DFT-r2SCAN run on La7RuPt4 (No. 8), Au replacing Pt (site 4 of 4), 1 in 12 finished: substitution energy E_sub = 0.92 eV
DFT-r2SCAN run on Li2HfTeO6 (R3) finished: unit-cell edge length a = 5.154 Å, lattice parameter c = 13.82 Å; vs experiment: a = 5.164, c = 13.782 Å (X-ray diffraction)
r2SCAN+rVV10 run on FeCo3Ge(001) surface (No. 63), 4.0 Å film (remark: doubtful: it includes the strain energy of another functional's geometry) finished: γ_surf = 2.27 J/m^2
DFT-PBEsol run on Ba5Ga2Al3Sn (No. 187), Tl replacing Ga, 1 in 6 finished: substitution energy E_sub = 0.24 eV
optPBE-vdW run on MgPt3O8 (R-3m), neutral Pt-on-Mg antisite, 48-atom cell finished: total spin magnetic moment of the cell = 0.002 μ_B, max. atomic spin moment ms = 0.000 μ_B
DFT-HSE06 run on SnGe13C2 (Cm), Al substituting for Ge (site 1 of 13), 1 in 39 (remark: doubtful: it includes the strain energy of another functional's geometry) finished: substitution energy E_sub = 0.27 eV
DD-r2SCANH run on MgZn3SSe3 (Cm) finished: calculated widest gap in the density of states around EF = 3.409 eV, calculated electronic gap between occupied and empty levels = 3.409 eV
DFT-r2SCAN run on Ti4Ta4C7N (Fdd2), far pair (remark: doubtful) finished: energy change ΔE on forming the pair from isolated defects = 0.090 eV
DFT-HSE06 run on Zr2Sn(101) surface (No. 140), 4.4 Å film finished: calculated energy gap = 0.00 eV
DFT-HSE06 run on YHf4Ru5 (P4/mmm), (101) surface, 12.7 Å film finished: density of states within about 0.2 eV of the Fermi energy = 0.232 states/eV per atom
PBEsol+DMFT run on MnGaGe (P4/nmm), Zn substituting for Ge, 1 in 8 finished: maximum dynamically screened moment of a d shell in the paramagnetic state = 2.006 μ_B, maximum instantaneous local moment of a d shell = 2.623 μ_B
DFT-r2SCAN run on IrNiO4 (No. 13) (remark: doubtful) finished: volume per atom = 9.9 Å3/atom
DFT-HSE06 run on Ba3ZrFe2O9 (P-3m1), Ca substituting for Ba (site 2 of 2), 1 in 9 finished: total spin magnetic moment of the cell = 24 μ_B
DFT-PBEsol run on Rb2HfF6(11-20) surface (No. 164), 6.1 Å film finished: valence band maximum below the vacuum level = 7.99 eV
mBEEF run on ordered PbS0.625Se0.125Te0.25 (No. 10), neutral Pb monovacancy (next to 3 S, 2 Se and 1 Te), 32-atom cell, from the pure elements (remark: doubtful: it includes the strain energy of another functional's geometry) finished: formation enthalpy = 1.90 eV
DFT-HSE06 run on Ba2Au2SnAs(11-20) surface (No. 187), 6.9 Å film (remark: doubtful: it includes the strain energy of another functional's geometry) finished: γ_surf = 0.67 J/m^2
HISS run on Ga4BAs4Sb(11-20) surface (No. 160), 5.9 Å film finished: calculated direct gap Eg,dir = 0.922 eV
DFT-r2SCAN run on YAu2Ga2 (P4/nmm), (100) surface, 4.3 Å film finished: mean distance to the closest neighbouring atom = 2.595 Å, slab thickness between the outermost nuclei = 3.267 Å, shortest interatomic distance = 2.497 Å
PBEsol+DMFT run on MgFeRhPt (No. 216), neutral Mg antisite on the Fe site, 32-atom cell finished: maximum dynamically screened moment of a d shell in the paramagnetic state = 2.928 μ_B, maximum instantaneous local moment of a d shell = 3.054 μ_B
LAK run on Ni6CuAgAl4 (No. 139) (remark: doubtful: it includes the strain energy of another functional's geometry) finished: ΔHf = -0.33 eV atom⁻¹
DFT-HSE06 run on FeRuPd6Ni4 (No. 12) finished: net magnetic moment μ = 1.00 μ_B/atom
DFT-PBEsol run on ordered W0.25Mo0.75P1.5Sb0.25As0.25 (No. 8) finished: vL (polycrystal) = 6.653 km s⁻¹, shear sound speed (polycrystalline) = 3.967 km s⁻¹, Debye temperature from elastic constants = 524.8 K
r2SCAN+rVV10 run on NiCo2Ge2 (P-6m2), (11-20) surface, 3.9 Å film (remark: not the ground state) finished: net magnetic moment μ = 0.72 μ_B/atom
r2SCAN+SOC run on Rh5Sn (Cmmm) finished: density of states within about 0.2 eV of the Fermi energy = 1.137 states/eV per atom